{"compound": "gaseous NbI3", "method": "PBE0-D3(BJ)", "d_min(Nb-I), central atom to ligand [Å]": 2.614, "longest Nb-I bond length, centre to ligand [Å]": 2.630, "intrinsic atomic orbital charge on the central Nb [e]": 0.75, "QTAIM atomic charge q(Nb) at the central atom [e]": 1.39}